baddeleyite-type hafnium(IV) oxide, complex of a N atom occupying an O lattice site and an Y atom occupying a Hf lattice site, energetically preferred configuration in each charge state
functional: hybrid DFT (HSE06)
remark: not checked against measurements
relaxation volume (charge state +3, electron reservoir at the VBM): 13.3 Å3
relaxation volume ΔV$_{rel}$ of the +3 charge state, Fermi energy at the conduction band edge: 13.4 Å3